## BaMgSi [P4/nmm]
r2SCAN, with independent particles results
film extinction coefficient at 193 nm: 1.82
thin-film refractive index (n) at λ = 193 nm: 0.72

## CaSe₂ [Pa-3]
r2SCAN with the gap of HSE06, with independent particles results
film extinction coefficient at 193 nm: 1.19
thin-film refractive index (n) at λ = 193 nm: 2.04

## NdCd₄ [Imma]
r2SCAN, with independent particles results
film extinction coefficient at 193 nm: 1.82
thin-film refractive index (n) at λ = 193 nm: 0.56

## Gd3Y13O24 [P1]
r2SCAN with the gap of HSE06, with independent particles results
film extinction coefficient at 193 nm: 0.22
thin-film refractive index (n) at λ = 193 nm: 2.55